DFT results

| Compound | System | Theory | Remark | Result |
|---|---|---|---|---|
| formation of [SnCl(H2O)3]⁺ from [Sn(H2O)5]²⁺ and Cl⁻ in aqueous solution with release of 2 H2O | - | ωB97M-V/SMD//B3LYP-D4 with no outer waters | this method missed its lab check; the method's mean absolute error on like measurements is 8.1 log units | base-10 logarithm of the binding constant K at 25 °C 13.0; ΔrG⦵(25 °C) -74.4 kJ mol⁻¹ |
| gaseous PMe(NHMe) | name: methyl(methylamido)phosphorus | ωB97M-V//ωB97X-D3(BJ) | not checked against measurements | adiabatic IE 6.34 eV |
| bare cubic TaN(100), distorted | surface Ta atom (bonded to 5 N, and to O of the adsorbate; 0.6 Å below the adsorbate-free surface's top heavy atom) beside intact adsorbed EtOH, coverage 0.65 per nm² | r2SCAN ΔSCF on r2SCAN+rVV10 geometries | its lab check passed, but had no case like this; the thin slab distorts; the surface is metastable, as it has a lower form; the slab is probably too thin, so it may be 0.4 eV off | Ta 4f7/2 core-level shift with respect to the substrate line -0.07 eV; ΔBE_initial(Ta 4f7/2) vs. substrate peak -0.20 eV; final-state term of ΔEB(Ta 4f7/2) relative to the substrate peak 0.13 eV |
| gas-phase ion-pair formation e⁻ + AlMe2(CH2SiMe3) → AlMe2⁺ + CH2SiMe3⁻ + e⁻ | - | PBE0-D3(BJ)//ωB97X-D3(BJ) | not checked against measurements | thermochemical threshold Eth(0 K) 8.94 eV |